Computed values

Compound & Case & Theory & Remark & ¹⁷O QCC (C_Q) [MHz] & Asymmetry ηQ of the quadrupole coupling tensor \\
\hline
amorphous-phase InGaZnO4 & O atom (bonded to 1 In, 2 Ga and 1 Zn at 1.90 to 2.25 Å), non-defective cell, melt-quench realization 3 & r2SCAN meta-GGA & such values missed their lab check; a learned potential made the glass & 3.35 & 0.24 \\